{"compound": "triclinic C12H38CuO14S8", "space_group": "P-1, triclinic", "method": "r2SCAN+rVV10", "Bader partial charge averaged over Cu sites [e]": 1.28, "Bader partial charge averaged over H sites [e]": 0.12, "Bader partial charge averaged over C sites [e]": -0.22, "Bader partial charge averaged over O sites [e]": -1.36, "Bader partial charge averaged over S sites [e]": 1.95}